TiZrN2 (space group P-6m2) was studied in DFT (PBEsol), where its wavenumber of the lowest-lying optical phonon at the Brillouin zone centre (negative if imaginary) equals 214.9 1/cm.

Ru3IrO8 (space group Cmmm) ((010)-plane biaxial strain: +2%) was studied in DFT (PBEsol), where its density of states within about 0.4 eV of the Fermi energy equals 0.576 states/eV per atom.